1. clean RuAl(110), surface Ru atom (bonded to 6 Al and 4 Ru, and to C of the adsorbate; level with the adsorbate-free surface's top heavy atom; one of 2 alike) beside reacted CF (split into C (on Al and Ru) and F (on Al and Ru)), at a coverage of 1.00/nm²: RPBE ΔSCF on r2SCAN+rVV10 geometries (remark: its lab check passed, but had no case like this; other products may be lower) ΔEB(Ru 3d5/2) relative to the substrate line 0.48 eV
2. Si substituting for Rh at the Σ5 (310)[001] symmetric tilt grain boundary in CsCl-type RhAl, one solute atom per 0.84 nm²: r²SCAN (remark: not checked against measurements; the solute relaxes over 1 Å off that site) energy of the solute at its most stable segregation site minus that on a substitutional site in bulk RhAl -2.60 eV
3. antimony-doped wurtzite GaN (33.3% of cation sites), unstressed, disorder represented by a single Ga32Sb16N48 quasirandom cell: r2SCAN+rVV10 volumetric mass density 6.402 g/cm3, effective IR-active phonon frequency for E ⊥ c 381 1/cm, effective polar phonon frequency along c 306 1/cm
4. (10-14) facet of MgCl2, reaction Mg(CH3CN)2* + 2 Cl* → Mg vacancy + MgCl2(CH3CN)2(g) at a top Mg atom (originally bonded to 5 Cl), 1.56 nm² supercell: ωB97M-V//r2SCAN+rVV10 (remark: not checked against measurements; a state may be metastable) ΔE_des of the etch product 3.08 eV
5. a free-standing (001) film of 6 cation layers cut from tetragonal (P42/nmc) ZrO2, indexed on a 3.6 × 3.6 × 5.2 Å cell, in-plane lattice relaxed, with areas as cut, bare: one-shot HSE06 on r2SCAN+rVV10 orbitals and geometries (remark: not checked against measurements; the film left that phase as it relaxed, and what it became depends on the search) slab energy in excess of the bulk crystal divided by the total area of both surfaces 0.841 J m-2, energy above the bulk monoclinic (P21/c) polymorph 322.8 meV per cation
6. aqueous conversion of [Cu(C6H5O)(H2O)5]⁺ (octahedral, doublet, ligand bound by 1 phenolic O) to [Cu(C6H5O)(H2O)4]⁺ (square pyramidal, doublet, ligand bound by 1 phenolic O), balanced by liquid water; ligand, in any protonation state: phenolate: r2SCAN-D4/SMD//B3LYP-D4 with no outer waters (remark: not checked against measurements) standard free energy change ΔG° at 25 °C -0.3 kJ mol⁻¹
7. freestanding (111)-oriented cubic fluorite CeO2 (Fm-3m) film 5 cation layers thick, 1 NH3 adsorbed on each surface per 51 Å² cell: r2SCAN+rVV10 (remark: not checked against measurements) ⟨M–NH3⟩ bond length for surface NH3 on 1 metal center 2.65 angstrom, average Bader charge per surface NH3 with 1 cation neighbor 0.07 e, mean cation–O bond length for 3-coordinate O at the surface 2.35 angstrom, mean net Bader charge of surface O coordinated to 3 metal atoms -1.20 e, mean cation–O bond length for 4-coordinate O at the surface 2.35 angstrom, mean net Bader charge of surface O coordinated to 4 metal atoms -1.18 e
8. breaking of the Si-N bond by HF2⁻(aq) in SiN_x modeled as the cluster Si(NH2)3-NH2, 3 extra explicit H2O, [etchant] = 1 M, associative pathway: r2SCAN-D4/SMD//B3LYP-D4 (remark: this method missed its lab check; the change with temperature is unreliable; ωB97M-V's Si-N barriers are far below those from measured etch rates) decadic logarithm of the Eyring–Polanyi rate per bond in s⁻¹ at 80 °C with etchant at 1 mol dm⁻³ 7.6
9. gaseous GaBr2: PBE0-D3(BJ) total dipole moment 1.49 D, E(HOMO) -6.88 eV, computed H-L gap 2.73 eV, E_ZPVE 3.8 kJ mol⁻¹, standard absolute molar entropy, 298 K 324 J/(mol K), harmonic vibrational frequency of the most intense IR band 308 1/cm
10. gas-phase dissociative ionization e⁻ + BH2(NHtBu) → BH(NHtBu)⁺ + H + 2 e⁻: ωB97M-V//ωB97X-D3(BJ) (remark: not checked against measurements) thermochemical onset at 0 K 10.61 eV
11. Si2CN4 in Aea2, interstitial Al: r²SCAN d_min(Al–N), q = +3 1.93 angstrom, d_min(Al–N), q = +1 1.83 angstrom, d_min(Al–N), q = 0 1.92 angstrom, d_min(Al–N), q = -1 1.89 angstrom, d_min(Al–N), q = -3 1.96 angstrom, d_min(Al–N), q = -4 1.91 angstrom
12. amorphous InGaZnO4 with a low mass density of 5.53 g cm⁻³, Ga atom (with a share of the trapped electrons; neighbours O at 1.81, 1.85 and 1.89 Å; nearest metal Zn at 2.59 Å; 1.56 Å from the defect) at an O vacancy (charge 0; the missing O was bonded to 1 In, 1 Ga and 1 Zn; nearest metals Ga at 1.6 Å, In at 1.8 Å, Zn at 1.9 Å, Zn at 3.1 Å and Zn at 3.1 Å): r²SCAN (remark: a learned potential made the glass; includes a lasting rearrangement of the glass) sphere-projected s population difference for the same atom (defective minus defect-free) 0.06
13. α-quartz silicon(IV) oxide in P3_221, C(Si)-V(Si) associate, charge -3, spin 1/2, about C1 symmetry, nucleus: Si with 4 O at 1.58 to 1.65 Å, 3.59 Å from the atom with the most spin: DD-PBE0 on HSE06 geometries (remark: HSE06, which gave the structure, may spread the hole too far) site spin magnetisation (Voronoi-cell integration) 0.009 electrons
14. reaction 2 NiAl(s) + Al(CH3CH(CH2)CH3)3(g) → Ni2Al3(s) + 21/4 C(s) + 27/4 CH4(g): optB88-vdW//rev-vdW-DF2 (remark: this method missed its lab check, putting depositions too far uphill) electronic energy change of the reaction, ΔE -3.13 eV, reaction Gibbs energy at 200 °C with all gaseous species at partial pressures of 1 bar -6.94 eV, reaction Gibbs energy at 300 °C with all gaseous species at partial pressures of 1 bar -7.64 eV, reaction Gibbs energy at 400 °C with all gaseous species at partial pressures of 1 bar -8.32 eV
15. Σ3 asymmetric tilt GB in fcc Rh, (441) plane of one grain facing (225) of the other, tilt axis [1-10]: r²SCAN (remark: this method missed its lab check) grain boundary formation energy 0.733 J m-2, excess volume per unit area 0.16 angstrom
16. gas-phase reaction SnH2(PH3)⁻ (weakly bound complex) → SnH(PH3) + H⁻: ωB97M-V//ωB97X-D3(BJ) (remark: not checked against measurements) ΔE of dissociation at 0 K 2.62 eV
17. the gas-phase dissociative electron attachment e⁻ + SiCl2(OSiH3) → SiCl(OSiH3) + Cl⁻: CCSD(T)//ωB97X-D3(BJ) (remark: not checked against measurements) thermochemical onset at 0 K -0.81 eV
18. gas-phase reaction [Mg(SH)2]2 → 2 Mg(SH)2: CCSD(T)//PBE0-D3(BJ) (remark: not checked against measurements) heat of dissociation at 298 K 180.2 kJ mol⁻¹
19. clean Ge(100)-p(2×2) with buckled dimers, C atom (bonded to 2 H, C and S) of intact adsorbed EtSH, at a coverage of 0.78/nm²: PBEsol ΔSCF on r2SCAN+rVV10 geometries (remark: its lab check passed, but had no case like this; less sure, as electrons probably drifted into a level that the hole pulls down) C 1s binding energy (referenced to the vacuum level of the adsorbate-free surface, calibrated to one measured line) 290.45 eV
20. clean Cu(111), reaction [C4H9S]* + Hf(NO3)4 → NO3* + [C4H9S]Hf(NO3)3 at a full inhibitor layer of butanethiol (bound by BuSH → C4H9S* + ½ H2; 6.1 per nm²), less one molecule per cell,, surface cell area 1.48 nm², p = 10 Pa: transition-state theory on r2SCAN+rVV10 (remark: not checked against measurements; from a constrained structure, not a true saddle; the adsorbed precursor is ionized, so this holds only at about one per cell; the products lie above the transition state; with estimated vibrations) log10 of net reaction events per site per second at 150 °C, disregarding competing reactions -12.7, log10 of net reaction events per site per second at 250 °C, disregarding competing reactions -9.9, log10 of net reaction events per site per second at 350 °C, disregarding competing reactions -8.3
21. amorphous In-Ga-Zn-O (In:Ga:Zn = 4:2:3), O atom (bonded to 1 Ga and 3 Zn; 3.37 Å from the defect) at interstitial H (charge +1; as a hydroxyl; nearest metals Ga at 2.4 Å, Zn at 2.5 Å, In at 2.5 Å, Zn at 2.7 Å and In at 2.7 Å): HSE06 on r2SCAN geometries (remark: such values missed their lab check; a learned potential made the glass) ¹⁷O C_Q -1.58 MHz
22. gaseous SnF4(AsH3)⁺, doublet, in loosely held pieces, cation of: (arsine)tetrafluorotin: ωB97X-D3(BJ) zero-point vibrational energy (ZPVE) 0.867 eV
23. adsorbed MoF3 on β-phase Mo2N(001) with a mixed Mo–N termination: optB88-vdW//rev-vdW-DF2 (remark: the same calculation in rev-vdW-DF2 missed its lab check) E_ads (negative if bound) -4.73 eV, formation energy referenced to solid Mo and gas-phase HF and H2 -3.56 eV
24. bare NiAl(110), Cl atom (bonded to In, and to Al of the surface; one of 2 alike) of intact adsorbed InCl3, coverage 1.08 per nm²: RPBE ΔSCF on r2SCAN+rVV10 geometries (remark: its lab check passed, but had no case like this) Fermi-referenced Cl 2p3/2 XPS binding energy calibrated to a single measured peak 198.32 eV
25. Mo((CH3)3CN)2 adsorbed on Mo(110): optB88-vdW//rev-vdW-DF2 (remark: the same calculation in rev-vdW-DF2 missed its lab check; a ligand is bound by another atom than usual) ΔEf [Mo(s), CH4(g), NH3(g), H2(g) reference] 2.72 eV
26. interstitial molecular H2 in amorphous In-Ga-Zn-O with In:Ga:Zn of 3:1:1, εF at the CBM, chemical potential taken from H2 gas: DD-PBE0 (remark: a learned potential made the glass; not checked against measurements) site-to-site standard deviation of the formation energy E_f of undissociated H2 beside voids (charge 0) 0.09 eV
27. glassy CaMgSi2O6, reaction Si-O + H2O → Si-OH + H-O of one molecule with one Si-O bond, at one 1.68 Å bond picked as typical, with the attacked Si bonded to 4 O, and the leaving O to 2 Si and 1 Ca at angles of 89° and 124° to the bond, with the molecule beside it, before it reacts: r2SCAN+rVV10 (remark: a learned potential made the glass; other bonds change too) Bader charge on the attacked Si atom 3.22 e, leaving O Bader charge -1.66 e, Bader charge of the oxygen from the molecule -1.38 e, AIM charge on the hydrogen atom being transferred 0.66 e
28. single gas-phase pair of neutral Ni and Br atoms, energetically lowest electronic state obtained: scalar-relativistic r2SCAN E(HOMO) at a distance of 1.2 Å -5.57 eV, E(HOMO) at a distance of 1.3 Å -5.31 eV, E(HOMO) at a distance of 1.4 Å -5.15 eV, E(HOMO) at a distance of 1.5 Å -5.06 eV, E(HOMO) at a distance of 1.6 Å -5.01 eV, E(HOMO) at a distance of 1.8 Å -4.98 eV
29. elementary step COH* → OH* + C* on NiSi(111) with mixed Ni/Si termination: harmonic transition-state theory on optB88-vdW//rev-vdW-DF2 (remark: the same calculation in rev-vdW-DF2 missed its lab check on barriers; the surface itself rearranges) log10 of the reverse rate constant in s⁻¹ at 300 °C, per site at unit coverages -3.3
30. hexagonal lanthanum(III) oxide, N(O)-V(La) associate, charge +1, spin 1/2, on the O site with 4 La at a mean 2.39 Å, about C1 symmetry, nucleus: O with 1 N at 1.37 Å and 3 La at 2.55 to 2.58 Å, 1.37 Å from the atom with the most spin: HSE integrated p spin density inside the atomic PAW sphere 0.099 electrons
31. In2S3 (monolayer, structure type α-In2Se3), at +2% biaxial strain, uniform polarization reversal at fixed lattice, starting with the fourfold metal below and sixfold above, s is the path length over all atoms: r2SCAN+rVV10 (remark: not checked against measurements) voltage of the top-side vacuum with respect to the bottom-side vacuum at a path length s of 0.3 Å -1.58 V, voltage of the top-side vacuum with respect to the bottom-side vacuum at a path length s of 0.6 Å -1.52 V, voltage of the top-side vacuum with respect to the bottom-side vacuum at a path length s of 0.91 Å -1.40 V, voltage of the top-side vacuum with respect to the bottom-side vacuum at a path length s of 1.22 Å -1.22 V, voltage of the top-side vacuum with respect to the bottom-side vacuum at a path length s of 1.46 Å -1.05 V, voltage of the top-side vacuum with respect to the bottom-side vacuum at a path length s of 1.84 Å -0.73 V
32. Ti(OiPr)4 adsorbed on a free monolayer of h-BN, adsorbed without dissociation, 0.74/nm²: r2SCAN+rVV10 shortest nonbonded Ti···N distance between adsorbate Ti and surface N 3.67 angstrom, largest adsorption-induced change in Ti-O bond length -0.011 angstrom